the asymmetric 70.5° tilt grain boundary about [110], (0 0 1)/(-2 2 1) in CsCl-type RuAl
functional: PBEsol + Landauer transport
remark: the same calculation in r2SCAN missed its lab check on pure metals' clean boundaries; without spin, though a magnetic state lies lower
RA product: 1.67 fΩ m²
mean electron reflection probability for incidence from the (0 0 1) grain: 67.8 %
mean electron reflection probability for incidence from the (-2 2 1) grain: 70.0 %
Landauer conductance per unit area: 0.4125 ×10¹⁵ S/m²

monoclinic hafnia, complex of Si replacing Hf and Sr replacing Hf, q = -2, point group C1
functional: RPBE at r²SCAN's lattice
average Si–O bond length over 3 bonds to the defect Si: 1.658 Å

gas-phase MoO2Cl fragmenting into MoOCl and atomic oxygen
functional: ωB97M-V//ωB97X-D3(BJ)
remark: not checked against measurements
D_0: 6.05 eV

initially bare amorphous InGaZnO4 surface after substitution of 2 Cl for each of 0.9 O atoms per nm², reaction O(surface) + Cl2(g) → 2 Cl(surface) + 1/2 O2(g), A = 1.16 nm² per surface cell
functional: r²SCAN+rVV10
remark: not checked against measurements; one patch of a glass that a learned potential made
cumulative average reaction energy up to this coverage, starting from zero: -2.49 eV

CaF2-type nickel disilicide, Ir replacing Ni
functional: DFT-r2SCAN
remark: not checked against measurements
relaxation volume: 6.0 Å³
strain derivative of the formation energy under tensile biaxial strain in the (001) plane: -37 meV/%
formation energy change per unit tensile strain under [100] uniaxial stress: -11 meV/%

isolated yttrium adatom on an unsupported 2H-MoSe2 monolayer
functional: rev-vdW-DF2
remark: the same atoms are lower as another defect; not checked against measurements
ΔHf for q = 0 with hcp Y as the reservoir: 2.15 eV

beta-silicon nitride, Re replacing Si, charge-state-specific ground-state geometry
functional: DFT-r2SCAN
remark: not checked against measurements
defect relaxation volume in charge state -1 at EF = E_VBM: 8.7 Å³
V_rel (q = -1, EF = CBM): 6.4 Å³
slope of defect formation energy vs. (001) biaxial tensile strain, charge state -1, Fermi level at VBM: -160 meV/%
strain sensitivity of the defect formation energy under [100] uniaxial tensile stress, signed minimum over orientations (q = -1, Fermi level at VBM): -127 meV/%
strain coefficient of the formation energy (tension positive) for uniaxial loading along [100] with free lateral relaxation, most positive over orientations, charge -1, Fermi level at EV: -5 meV/%

α-cristobalite SiO2(101) with 4.9 single silanols per nm², O atom (in Cl3HOW; bonded to H and W) of the adsorbed product of the step O-WCl4* + H2O → O-WCl3(OH)* + HCl (earlier: WCl5 binds at O-H and loses Cl as HCl), coverage 0.61 per nm²
functional: r²SCAN ΔSCF on r²SCAN+rVV10 geometries
remark: its lab check passed, but had no case like this; the product may have lower forms; less sure, as electrons probably drifted into a level that the hole pulls down
O 1s BE (vs. E_vac of the adsorbate-free surface, one-point calibration to experiment): 538.03 eV
O 1s binding energy shift relative to the substrate peak: 0.06 eV
O 1s final-state shift vs. the substrate line: -0.73 eV

B in place of one Si atom in the top plane of the Si-terminated C54-TiSi2(111) surface, axes a < b < c
functional: rev-vdW-DF2
remark: the clean surface is partly reconstructed
h_B above the clean-surface top atomic plane: -0.56 Å
B offset from the lattice site: 0.62 Å
B–Si nearest-neighbour distance: 1.95 Å
B–Ti nearest-neighbour distance: 2.36 Å
Bader net atomic charge Q(B): -1.53 e
maximum atomic displacement d_max in the host: 0.15 Å

W atom dissolved interstitially in amorphous Ru72B28, initially placed in the largest voids and relaxed, averaged over sites
functional: PBEsol on r²SCAN geometries
remark: not checked against measurements; a learned potential made the glass
solution energy relative to bulk W: 0.76 eV
E_sol at the saddle point of the easiest hop, referenced to bulk W: 2.73 eV

an adlayer of CH3 on Si-terminated ZrSi2(021) (axes c < a < b), 0.92 nm² cell
functional: RPBE//rev-vdW-DF2
remark: not checked against measurements; the surface itself rearranges
average E_ads at 8.7 adsorbates/nm², negative for exothermic adsorption: -1.57 eV

HZO [Pc], Cu replacing Hf, polar orthorhombic phase, Hf and Zr in alternate (001) planes, charge -3, atom: O with 1 Hf at 1.98 Å, 1 Zr at 2.05 Å and 1 Cu at 2.11 Å, 2.1 Å from the defect
functional: DFT-r2SCAN
ground-state Bader charge of O: -1.28 e
O Bader charge variation ΔQ with respect to the perfect lattice: 0.05 e

nickel monoaluminide [Pm-3m], vacancy-assisted Ti migration, on the Al sublattice, in a pair with one Al vacancy
functional: optB86b-vdW on r²SCAN geometries
remark: the same calculation in r2SCAN missed its lab check; an upper bound
diffusion activation energy at constant vacancy concentration: 1.69 eV

BCl on the (211) surface of rhodium
functional: rev-vdW-DF2
d_min(B–Rh), adsorbate B to surface Rh: 2.16 Å
d_min(Cl–Rh), adsorbate Cl to surface Rh: 2.68 Å
d(B–Cl) in the adsorbate: 1.85 Å

SrAg2Si2 [I4/mmm]
functional: LAK
remark: not checked against measurements
resistivity–mean free path product for transport along a, constant-λ approximation: 17.5 ×10⁻¹⁶ Ω m²
ρ₀λ product along c (constant mean free path approximation): 12.6 ×10⁻¹⁶ Ω m²
direction-averaged ρ₀λ product (constant mean free path approximation): 15.5 ×10⁻¹⁶ Ω m²

AlHMe2 adsorbed on bare TiN(100), molecular adsorption, coverage 0.86 nm⁻²
functional: rev-vdW-DF2
d_min(Al_ads-N_surf): 1.94 Å

InMe3 adsorbed on AlN(0001), with NH2 on three in four of the top Al atoms and NH3 on the rest, molecular adsorption, coverage 1.00 nm⁻²
functional: RPBE-D3//r²SCAN+rVV10
remark: not checked against measurements; the slab has an unscreened polarization field
ΔE_ads (negative means binding): -0.75 eV

ditantalum silicide [I4/mcm], carbon displaced off-center from the tantalum lattice site
functional: RPBE + defect scattering theory
remark: not checked against measurements; spin-orbit coupling would change it
average residual resistivity per at.% over crystal directions, dilute limit: 65.6 μΩ cm per at.%

2H-tungsten disulphide, Sb replacing S
functional: r²SCAN+rVV10 with HSE06 band edges
remark: this method missed its lab check
max. stable charge state q: 0.00 e
lowest stable charge state q: -1 e

atomic I adlayer on Al-terminated Al3Ta(110), lateral cell area: 1.4 nm²
functional: RPBE//rev-vdW-DF2
remark: not checked against measurements
integral formation energy per adsorbate at 0.7 nm⁻², referred to gaseous I2: -1.50 eV
integral formation energy per adsorbate at 1.4 nm⁻², referred to gaseous I2: -1.46 eV
integral formation energy per adsorbate at 2.9 nm⁻², referred to gaseous I2: -1.38 eV
integral formation energy per adsorbate at 4.3 nm⁻², referred to gaseous I2: -1.32 eV
integral formation energy per adsorbate at 5.0 nm⁻², referred to gaseous I2: -1.17 eV
integral formation energy per adsorbate at 5.7 nm⁻², referred to gaseous I2: -1.05 eV

Al(N(CH3)2)3Cl adsorbed on Al/Ir-terminated IrAl(110)
functional: optB88-vdW//rev-vdW-DF2
remark: the same calculation in rev-vdW-DF2 missed its lab check
ΔE_form, energy zero set by solid Al and CH4, NH3, HCl and H2 gases: 0.54 eV

Zr at the Σ3 (112)[1-10] symmetric tilt grain boundary in bcc Mo, substituting on the most open Mo site, one solute atom per 0.73 nm²
functional: DFT-r2SCAN
remark: this method missed its lab check
energy change on moving the solute from a substitutional site in bulk Mo to the segregation site: -0.06 eV

dissociative attachment of a free electron to CoH(CO) (gas phase, products Co(CO)⁻ and H)
functional: PBE0-D3(BJ)//ωB97X-D3(BJ)
remark: not checked against measurements
thermodynamic energy threshold E_thr at 0 K: 2.18 eV

bare W(110) surface, reaction HfCl4 → HfCl3* + Cl* at a full inhibitor layer of trimethoxy(propyl)silane (bound by Si(nPr)(OMe)3 → SiC5H13O2* + CH2O* + ½ H2; 2.0 per nm²), less one molecule per cell,, lateral cell area 1.48 nm², under 10 Pa of gas
functional: transition-state theory on r²SCAN+rVV10
remark: not checked against measurements; the product can fall back, so it assumes a further step that takes 1 s; the reference layer relaxed to a lower form; with estimated vibrations
log10 of the net turnover frequency in s⁻¹ at 150 °C, neglecting competing reactions: 3.9
log10 of the net turnover frequency in s⁻¹ at 250 °C, neglecting competing reactions: 3.5
log10 of the net turnover frequency in s⁻¹ at 350 °C, neglecting competing reactions: 3.1